Crystal & Space group & Case & Theory & Remark & Result \\
\hline
IrPtGe2 & P21/m & - & HISS & - & computed electronic band gap 0.00 eV \\
NiIn3 & P42/mnm & (100) surface, 6.8 Å film & GGA-PBEsol & - & work function φ 4.17 eV \\
GaSF & Pnnm, no. 58 & arsenic atom occupying a sulfur lattice site (As_S), 1 out of 8 & LDA & - & net spin magnetic moment per cell 1 μ_B; largest on-site spin moment 0.307 μ_B \\
W2Rh9Ga & P4/mmm, no. 123 & silicon atom occupying a gallium lattice site (Si_Ga), 1 out of 4 & GGA-PBEsol & - & ΔE_sub -0.37 eV \\
K2NbSnO6 & Fm-3m, no. 225 & bismuth atom occupying a niobium lattice site (Bi_Nb), 1 out of 4 & r²SCAN & - & a-axis length 8.125 Å; average distance from the dopant site to its 6 nearest neighbors 2.056 Å; change in cell volume per atom 1.544 % \\
Ca2AuGa & P4/mmm, no. 123 & neutral gold-on-calcium antisite (Au_Ca), 32-atom cell, μ_i = μ_i(pure element) & GGA-PBEsol & - & formation enthalpy 0.41 eV \\
MnPd3Al4 & P4/mmm & (110) surface, 4.2 Å film & HSE12 & - & net magnetization 0.48 Bohr magnetons per atom \\
TaSiTe & P4/nmm, no. 129 & nanosheet, 2L & r²SCAN+D3(BJ) & - & average DOS within approximately ±0.2 eV of the Fermi level 0.393 states/eV per atom \\
La4InGa3 & R-3m & - & GGA-PBEsol & - & C33 116.9 GPa; C44 24.11 GPa; Poisson's ratio (Voigt–Reuss–Hill average) 0.302; polycrystalline P-wave velocity 3.665 km s⁻¹; S-wave velocity of the polycrystalline material 1.952 km s⁻¹; elastic Debye temperature θ_D 217.6 K \\
Ba2SrB2O6 & C2/m, no. 12 & - & HSE & - & computed electronic band gap 5.30 eV \\
Ag3Zn2Al6 & R-3m, no. 166 & gallium atom occupying an aluminum lattice site (Ga_Al) (next to 9 Al and 3 Zn), 1 out of 24 & r²SCAN+D3(BJ)-ATM & - & average DOS within approximately ±0.4 eV of the Fermi level 0.310 states/eV per atom \\
LaO2 & C2/m, no. 12 & selenium atom occupying an oxygen lattice site (Se_O) (5-fold site), 1 out of 36 & HSE & - & computed largest spacing between adjacent energy levels near the Fermi level 4.287 eV; computed energy gap between occupied and unoccupied states 4.287 eV \\
TiNbCN & C2/m, no. 12 & - & GGA-PBEsol & - & min. optical phonon freq. at Γ (imag. as negative) 154.4 cm^-1 \\
K2PdF3Cl & Amm2, no. 38 & neutral vacant palladium site (Va_Pd), simulation box of 28 atoms & r²SCAN & doubtful & net spin magnetic moment per cell 0.000 μ_B \\
Nb2MoSe4Te2 & P3m1, no. 156 & - & rVV10 & - & E_f -0.58 eV/atom \\
Sc3Mn2IrGe3 & Amm2, no. 38 & - & TPSS & - & average DOS within approximately ±0.4 eV of the Fermi level 0.640 states/eV per atom; spin polarization around the Fermi energy -21.32 %; largest on-site spin moment 3.081 μ_B \\